First-principles data

compound; symmetry; case; measured; theory; result
Al1 Cd1 In1 O4; R3m, rhombohedral; -; -; PBEsol; minimum optical phonon frequency ω_min at the Γ point (imaginary modes negative) 68.09 1/cm
ordered BeMgS0.5Te1.5; Pmm2, orthorhombic; -; -; r2SCAN; minimum optical phonon frequency ω_min at the Γ point (imaginary modes negative) 41.40 1/cm
Cd1 Cu2 Hf1 Se2 Te2; Fmm2, orthorhombic; +0.5% isotropic strain within the (001) plane; -; PBEsol; minimum optical phonon frequency ω_min at the Γ point (imaginary modes negative) 35.03 1/cm
TaNbMo6; P4/mmm; -; -; PET-MAD-S 1.6 (machine-learned potential); minimum optical phonon frequency ω_min at the Γ point (imaginary modes negative) 112.0 1/cm
SrGaN; P4/nmm; -3% uniaxial strain along [100], other dimensions held; -; MACE-MPA-0 (machine-learned potential); minimum optical phonon frequency ω_min at the Γ point (imaginary modes negative) 62.77 1/cm
Ca2HfTiSb4; P2/m; -; -; MACE-MPA-0 (machine-learned potential); minimum optical phonon frequency ω_min at the Γ point (imaginary modes negative) 51.07 1/cm
Fr2ZnF5; P4/mmm; +2% uniaxial strain along [110], other dimensions held; -; r2SCAN; minimum optical phonon frequency ω_min at the Γ point (imaginary modes negative) 41.68 1/cm
Ba2 Li1 O3; Immm, orthorhombic; -; -; HSE06; minimum optical phonon frequency ω_min at the Γ point (imaginary modes negative) -473.7 1/cm
α-Ti; P63/mmc, hexagonal; uniaxial [11-20] strain of +1%, laterally clamped; -; AM05; minimum optical phonon frequency ω_min at the Γ point (imaginary modes negative) 128.9 1/cm
Hf2 Pt2 Sb1 Tl1; I-42d, tetragonal; -; -; PBEsol; minimum optical phonon frequency ω_min at the Γ point (imaginary modes negative) 77.17 1/cm
Ag1 Lu1 S1 Se1; R-3m, rhombohedral; +3% isotropic strain within the (11-20) plane; -; r2SCAN; "minimum optical phonon frequency ω_min at the Γ point (imaginary modes negative) 37.61 1/cm; one-third of the trace of the high-frequency dielectric tensor 7.568; long-wavelength index of refraction (isotropic average) 2.751"
C5 Hf1 Si2 W2; P3m1, trigonal; -; -; PBEsol; minimum optical phonon frequency ω_min at the Γ point (imaginary modes negative) -26.07 1/cm
Co2 Mg1 Mn1; P4/mmm, tetragonal; -1.5% isotropic strain within the (001) plane; -; r2SCAN; minimum optical phonon frequency ω_min at the Γ point (imaginary modes negative) 195.8 1/cm
Al2 Hf1 Pd1; P4/mmm, tetragonal; in the HfPdGa2 lattice; -; SevenNet-0 (machine-learned potential); minimum optical phonon frequency ω_min at the Γ point (imaginary modes negative) 77.94 1/cm
Al2 Ga2 In3 Sb7; I-4m2, tetragonal; -; -; HSE06; minimum optical phonon frequency ω_min at the Γ point (imaginary modes negative) 33.06 1/cm
Al2 Se2 Te1; I41md, tetragonal; uniaxial [100] strain of -4.5%, laterally clamped; -; r2SCAN; "minimum optical phonon frequency ω_min at the Γ point (imaginary modes negative) 54.24 1/cm; one-third of the trace of the high-frequency dielectric tensor 5.559; long-wavelength index of refraction (isotropic average) 2.358"
ScPtLi2; P4/mmm; at 10 GPa; -; r2SCAN; minimum optical phonon frequency ω_min at the Γ point (imaginary modes negative) 107.2 1/cm
Ag1 Sc1 Zn2; F-43m, cubic; -; -; HSE06; minimum optical phonon frequency ω_min at the Γ point (imaginary modes negative) 115.7 1/cm
Nb2CrMn; Fm-3m; +1% uniaxial strain along [001]; -; r2SCAN; minimum optical phonon frequency ω_min at the Γ point (imaginary modes negative) 227.6 1/cm
Bi1 Sb2 Sr2; Immm, orthorhombic; in the Ba2BiSb2 lattice; -; HSE06; minimum optical phonon frequency ω_min at the Γ point (imaginary modes negative) 51.87 1/cm
B2 Fe1 Ru1 Sr1; I-4m2, tetragonal; -; -; PBEsol; minimum optical phonon frequency ω_min at the Γ point (imaginary modes negative) 95.24 1/cm
WAu4; R-3m; -; -; EAM (force field); minimum optical phonon frequency ω_min at the Γ point (imaginary modes negative) 27.20 1/cm
Ba2 Ge1 O4; Fddd, orthorhombic; -; -; HSE06; minimum optical phonon frequency ω_min at the Γ point (imaginary modes negative) 46.67 1/cm
As1 Ga1 Na1; C2/m, monoclinic; shear strain of +1.12% between the [001] and [010] directions; -; PBEsol; minimum optical phonon frequency ω_min at the Γ point (imaginary modes negative) 77.09 1/cm
Mg1 Pb2 S4 Sn1; P2/m, monoclinic; uniaxial [100] strain of +2.4%, laterally clamped; -; r2SCAN; minimum optical phonon frequency ω_min at the Γ point (imaginary modes negative) -29.81 1/cm
Cd1 O6 Sn1 Te1; P312, trigonal; -; -; r2SCAN; "minimum optical phonon frequency ω_min at the Γ point (imaginary modes negative) 112.0 1/cm; one-third of the trace of the high-frequency dielectric tensor 3.838; long-wavelength index of refraction (isotropic average) 1.959; birefringence Δn (ne − no) -0.145"
TaSi; Pnma; +1% uniaxial strain along [001]; -; HSE06; minimum optical phonon frequency ω_min at the Γ point (imaginary modes negative) 99.54 1/cm
Al1 B1 Cu2 S4; I-4, tetragonal; +0.8% isotropic strain within the (001) plane; -; SevenNet-0 (machine-learned potential); minimum optical phonon frequency ω_min at the Γ point (imaginary modes negative) 80.81 1/cm
VP; I41md; on the lattice of WP; -; PBEsol; minimum optical phonon frequency ω_min at the Γ point (imaginary modes negative) 204.3 1/cm
3R-CuAlO2; -; -; thermal conductivity 3.5 W/(m K) (delafossite, 298 K, bulk material), thermal conductivity 3.5 W/(m K) (delafossite, 298 K); r2SCAN; "minimum optical phonon frequency ω_min at the Γ point (imaginary modes negative) 155.0 1/cm; average lattice thermal conductivity at 300 K 66.92 W/m-K; κph(300 K) perpendicular to the c axis 59.95 W/m-K; c-axis lattice thermal conductivity at 300 K 80.86 W/m-K; isotropic average of the lattice thermal conductivity tensor at 300 K in the absence of isotopic disorder 67.92 W/m-K"
Cr1 Mo2 W1; F-43m, cubic; -2.25% isotropic strain within the (001) plane; -; BEEF-vdW; minimum optical phonon frequency ω_min at the Γ point (imaginary modes negative) 175.2 1/cm
Na2 O6 Si1 Te1; R3, rhombohedral; -; -; r2SCAN; "minimum optical phonon frequency ω_min at the Γ point (imaginary modes negative) 193.9 1/cm; one-third of the trace of the high-frequency dielectric tensor 2.975; long-wavelength index of refraction (isotropic average) 1.725; birefringence Δn (ne − no) -0.190"